Simulation summary

We ran HSE06 hybrid DFT on interstitial hydrogen in amorphous InGaZnO4 (mean over 8 sites with 1 In + 1 Ga + 1 Zn around the hydroxyl's O) (remark: a learned potential made the glass; not checked against measurements) and found that its smallest single-jump barrier for the proton to move to another O, charge +1 is 0.57 eV.